Calculated properties

At the rev-vdW-DF2 level, Si-terminated CoSi2(111) slab with adsorbed cyclo[C(CH2CH3)(SiH2)CHCHCHCH] shows a shortest bond from adsorbate Si to surface Co of 2.32 Å, a shortest bond from adsorbate Si to surface Si of 2.67 Å, a shortest bond from adsorbate C to surface Co of 2.15 Å, a shortest bond from adsorbate C to surface Si of 2.19 Å, a longest C-C bond length within the adsorbate of 1.56 Å and a C-Si bond length within the adsorbate of 2.00 Å.

At the harmonic transition-state theory on r²SCAN+rVV10//rev-vdW-DF2 level, C2H5(ads) → CH3(ads) + CH2(ads) on δ-Ni2Si(100) with Ni termination, axes b < a < c (remark: the same calculation in rev-vdW-DF2 missed its lab check on barriers) shows a log10 of the forward rate constant in s⁻¹ (200 °C) of 2.9, a log10 of the forward rate constant in s⁻¹ (300 °C) of 4.7, a log10 of the forward rate constant in s⁻¹ (400 °C) of 6.0 and a log10 of the backward rate constant in s⁻¹ (300 °C, per site at unit coverages) of 7.0.